We ran DFT (PBEsol) on Y₃Sc₂AlIn₂N₈ (P2/m) (remark: doubtful: the cell and its end members may not have kept one structure) and found that its formation energy referenced to the P2/m phases of Y₃Sc₃In₂N₈ and Y₃Al₃In₂N₈ is 10.10 meV atom⁻¹.